Cd5HgO6 [C2/m] by HISS (remark: doubtful: the average over energy may be far from the value at the Fermi level itself, and can even change the other way) -> density of states within about 0.4 eV of the Fermi level 0.005 states/eV per atom
Pd$_2$CoFeAsP [I2$_1$2$_1$2$_1$] by PBEsol -> density of states within about 0.4 eV of the Fermi level 0.766 states/eV per atom, shear modulus (Hill average) 51.41 GPa, Young's modulus (Hill average) 141.8 GPa, highest zone-centre vibration of the computed cell 432.3 cm⁻¹, energy of mixing from FeCoPd2P2 and FeCoPd2As2 in the P-4m2 structure 10.24 meV/atom, Poisson's ratio (Hill average) 0.379